With transition-state theory on rev-vdW-DF2//r2SCAN+rVV10, we obtain for the reaction O-H* + Ru(acac)2(CO)2 → O-Ru(acac)(CO)2* + Hacac (Ru(acac)2(CO)2 = bis(acetylacetonato)dicarbonylruthenium) at a full inhibitor layer of acetic acid (bound by AcOH + OH* → C2H3O2* + H2O; 0.7 per nm²) on model SiOCH: methylated a-SiO₂, 2.8 Si-CH₃ nm⁻², 1.4 OH nm⁻² (A = 1.45 nm², P = 10 Pa) (remark: not checked against measurements; one patch of a glass that a learned potential made; the slab may have a lower form; with estimated vibrations) an Arrhenius-form activation energy for release of the gaseous product from the surface at 250 °C of 0.71 eV and a 250 °C desorption rate constant of the gaseous product, as log10(k/s⁻¹) of 12.0.
With transition-state theory on ωB97M-V//r2SCAN+rVV10, we obtain for the reaction O-H* + SiMe3(NMe2) → O-SiMe3* + HNMe2 (SiMe3(NMe2) = (dimethylamino)trimethylsilane) on OH-terminated amorphous Al₂O₃ (7.2 OH nm⁻²) (A = 1.11 nm², P = 10 Pa) (remark: not checked against measurements; one patch of a glass that a learned potential made; the slab has a lower form) an Arrhenius-form activation energy for release of the gaseous product from the surface at 250 °C of 0.69 eV and a 250 °C desorption rate constant of the gaseous product, as log10(k/s⁻¹) of 10.6.
Calculations on the reaction Mo(cht)(CO)2* + H2 → Mo(cht)(CO)2(H2) (which leaves the surface) on amorphous HfO₂ surface with 6.7 OH per nm², after dissociative adsorption Mo(cht)(CO)₃ → Mo(cht)(CO)₂* + CO (A = 1.19 nm², P = 10 Pa) with transition-state theory on ωB97M-V//r2SCAN+rVV10 (remark: not checked against measurements; one patch of a glass that a learned potential made; the precursor's own reaction is doubtful; the reference surface relaxed to a lower form; the surface rearranged as it relaxed) yield an Arrhenius-form activation energy for release of the gaseous product from the surface at 250 °C of 0.96 eV and a 250 °C desorption rate constant of the gaseous product, as log10(k/s⁻¹) of 8.5.
Calculations on the reaction [C3H4F3S]* + MoCl5 → Cl* + [C3H4F3S]MoCl4 at a full inhibitor layer of CF3C2H4SH (bound by CF3C2H4SH → C3H4SF3* + ½ H2; 5.6 per nm²), less one molecule per cell, on bare TiN(100) slab (A = 1.78 nm², P = 10 Pa) with transition-state theory on r2SCAN+rVV10 (remark: not checked against measurements; in the adsorbed product the ligand only bridges to the surface; other bonds change too; with estimated vibrations) yield an Arrhenius-form activation energy for release of the gaseous product from the surface at 400 °C of 1.55 eV, a log10(A_des / s⁻¹) for the gaseous product at 400 °C of 21.3 and a 400 °C desorption rate constant of the gaseous product, as log10(k/s⁻¹) of 9.7.
With transition-state theory on HSE06-D3(BJ)//r2SCAN+rVV10, we obtain for the reaction Si-H* + MoOCl4 → Si-MoOCl3* + HCl on Si(110), with one H on each top Si atom (1.25 nm² cell, gas at 10 Pa) (remark: not checked against measurements; its electronic state is in doubt) an Arrhenius-form activation energy for release of the gaseous product from the surface at 250 °C of 0.18 eV and a 250 °C desorption rate constant of the gaseous product, as log10(k/s⁻¹) of 12.4.
Calculations on the reaction [C6H6N]* + Si(NCO)4 → NCO* + [C6H6N]Si(NCO)3 at a full inhibitor layer of aniline (bound by aniline → C6H6N* + ½ H2; 5.4 per nm²) on clean Cu(111) surface (A = 1.48 nm², P = 10 Pa) with transition-state theory on r2SCAN+rVV10 (remark: not checked against measurements; a surface atom is drawn up, over an unknown barrier; the separated products may be too high; with estimated vibrations) yield an Arrhenius-form activation energy for release of the gaseous product from the surface at 250 °C of 0.88 eV, a log10(A_des / s⁻¹) for the gaseous product at 250 °C of 19.3 and a 250 °C desorption rate constant of the gaseous product, as log10(k/s⁻¹) of 10.9.
With transition-state theory on optB88-vdW//r2SCAN+rVV10, we obtain for the reaction Mo(PhEt)2 → Mo(PhEt)* + PhEt (Mo(PhEt)2 = bis(ethylbenzene)molybdenum) on model of the native oxide film on cobalt, wurtzite CoO(0001) with bridging OH at a surface density of 5.7 nm⁻² (A = 1.40 nm², P = 10 Pa) (remark: not checked against measurements; this method nearly closes the oxide's gap) an Arrhenius-form activation energy for release of the gaseous product from the surface at 250 °C of 0.79 eV and a 250 °C desorption rate constant of the gaseous product, as log10(k/s⁻¹) of 9.7.
With transition-state theory on rev-vdW-DF2//r2SCAN+rVV10, we obtain for the reaction C4H7O* + H2O → butanal + OH* at a full inhibitor layer of butanal (bound by butanal → C4H7O* + H*; 3.8 per nm²) on bare C54-TiSi2(001) (1.57 nm² cell, gas at 10 Pa) (remark: r2SCAN+rVV10 missed its lab check on layers' densities and losses; the slab has a lower form) an Arrhenius-form activation energy for release of the gaseous product from the surface at 250 °C of 1.17 eV and a 250 °C desorption rate constant of the gaseous product, as log10(k/s⁻¹) of 6.4.
With transition-state theory on rev-vdW-DF2//r2SCAN+rVV10, we obtain for the reaction [C6H6O3P]* + Ru(tmm)(CO)3 → [C6H6O3P]Ru(tmm)(CO)2* + CO (Ru(tmm)(CO)3 = tricarbonyl(trimethylenemethane)ruthenium) at a full inhibitor layer of phenylphosphonic acid (bound by PhPO3H2 → PC6H6O3* + ½ H2; 1.9 per nm²) on clean Ru(0001) surface (A = 1.57 nm², P = 10 Pa) (remark: not checked against measurements; with estimated vibrations) an Arrhenius-form activation energy for release of the gaseous product from the surface at 250 °C of 0.40 eV and a 250 °C desorption rate constant of the gaseous product, as log10(k/s⁻¹) of 10.7.
Calculations on the reaction [C2H5S2]* + Ru(tmm)(CO)3 → [C2H5S2]Ru(tmm)(CO)2* + CO (Ru(tmm)(CO)3 = tricarbonyl(trimethylenemethane)ruthenium) at a full inhibitor layer of 1,2-ethanedithiol (bound by ethanedithiol + NH2* → C2H5S2* + NH3; 3.4 per nm²) on a-Si₃N₄ with 4.3 NH₂/nm² and 4.3 NH/nm² (A = 1.16 nm², P = 10 Pa) with transition-state theory on HSE06-D3(BJ)//r2SCAN+rVV10 (remark: not checked against measurements; its edge-sharing tetrahedra may be unusually reactive; one patch of a glass that a learned potential made; the reference layer relaxed to a lower form; the slab has a lower form; with estimated vibrations) yield an Arrhenius-form activation energy for release of the gaseous product from the surface at 250 °C of 0.13 eV and a 250 °C desorption rate constant of the gaseous product, as log10(k/s⁻¹) of 13.0.
Calculations on the reaction Ru(acac)(CO)2* + H2 → RuH(CO)2* + Hacac on amorphous MoO3 with 4.1 OH per nm² (a model of molybdenum's native oxide), carrying the product of O-H* + Ru(acac)2(CO)2 → O-Ru(acac)(CO)2* + Hacac (A = 1.46 nm², P = 10 Pa) with transition-state theory on rev-vdW-DF2//r2SCAN+rVV10 (remark: not checked against measurements; one patch of a glass that a learned potential made; the precursor's own reaction is doubtful) yield an Arrhenius-form activation energy for release of the gaseous product from the surface at 250 °C of 1.03 eV and a 250 °C desorption rate constant of the gaseous product, as log10(k/s⁻¹) of 8.0.
Calculations on the reaction [O]* + Mo(cht)(CO)3 → [O]Mo(cht)(CO)2* + CO (Mo(cht)(CO)3 = tricarbonyl(cycloheptatriene)molybdenum) at a full inhibitor layer of acetic acid (bound by AcOH → C2H3O* + O* + ½ H2; 3.9 per nm²) on clean Mo(110) surface (A = 1.54 nm², P = 10 Pa) with transition-state theory on r2SCAN+rVV10 (remark: not checked against measurements; a spectator ligand has slipped on or left its metal; with estimated vibrations) yield an Arrhenius-form activation energy for release of the gaseous product from the surface at 250 °C of 1.13 eV, a log10(A_des / s⁻¹) for the gaseous product at 250 °C of 18.0 and a 250 °C desorption rate constant of the gaseous product, as log10(k/s⁻¹) of 7.1.
With transition-state theory on r2SCAN+rVV10, we obtain for the reaction Ru(PhEt)(Et-chd) → Ru(PhEt)* + Et-chd (Ru(PhEt)(Et-chd) = (1-ethyl-1,4-cyclohexadiene)(ethylbenzene)ruthenium) on SiC (4H polytype, (0001) surface, one H bound to each top Si) (A = 0.98 nm², P = 10 Pa) (remark: not checked against measurements; on the hexagonally stacked one of this polytype's two terraces) an Arrhenius-form activation energy for release of the gaseous product from the surface at 250 °C of 0.37 eV, a log10(A_des / s⁻¹) for the gaseous product at 250 °C of 16.6 and a 250 °C desorption rate constant of the gaseous product, as log10(k/s⁻¹) of 13.0.
Calculations on the reaction Mo(NMe2)3* + H2 → MoH(NMe2)2* + HNMe2 on Cu2O(100) with 5.6 bridging OH per nm² (a model of copper's native oxide), carrying the product of O-H* + Mo(NMe2)4 → O-Mo(NMe2)3* + HNMe2 (A = 1.43 nm², P = 10 Pa) with transition-state theory on HSE06-D3(BJ)//r2SCAN+rVV10 (remark: not checked against measurements; a structure isn't fully relaxed) yield an Arrhenius-form activation energy for release of the gaseous product from the surface at 250 °C of 0.73 eV and a 250 °C desorption rate constant of the gaseous product, as log10(k/s⁻¹) of 10.8.
Calculations on the reaction [C4H9S]* + MoCl5 → Cl* + [C4H9S]MoCl4 at a full inhibitor layer of butanethiol (bound by BuSH + OH* → C4H9S* + H2O; 3.8 per nm²) on disordered RuO₂ adlayer on Ru(0001) with surface OH coverage of 3.8 per nm² (model of native RuOx on Ru) (A = 1.57 nm², P = 10 Pa) with transition-state theory on rev-vdW-DF2//r2SCAN+rVV10 (remark: not checked against measurements; its electronic state is in doubt; one patch of a glass that a learned potential made; with estimated vibrations) yield an Arrhenius-form activation energy for release of the gaseous product from the surface at 400 °C of 1.38 eV and a 400 °C desorption rate constant of the gaseous product, as log10(k/s⁻¹) of 10.5.
Calculations on the reaction MoOF3* + H2 → MoHOF2* + HF on amorphous Ta₂O₅ with 4.7 OH per nm², carrying the product of O-H* + MoOF₄ → O-MoOF₃* + HF (A = 1.27 nm², P = 10 Pa) with transition-state theory on r2SCAN+rVV10 (remark: not checked against measurements; one patch of a glass that a learned potential made; the precursor's own reaction is doubtful; the slab has a lower form; with estimated vibrations) yield an Arrhenius-form activation energy for release of the gaseous product from the surface at 250 °C of 0.39 eV, a log10(A_des / s⁻¹) for the gaseous product at 250 °C of 16.0 and a 250 °C desorption rate constant of the gaseous product, as log10(k/s⁻¹) of 12.2.